First-principles data

Task: estimate the mBEEF result for FeCN₂ (P6₃/mmc, No. 194) (remark: not the ground state).
Answer: magnetic moment per atom 1.00 μB/atom

Q: What does LDA give for C₁₄H₁₂CoN₂O₁₀ (P-1, No. 2) (at 2 GPa)?
A: The magnetic moment per atom is 0.08 μB/atom.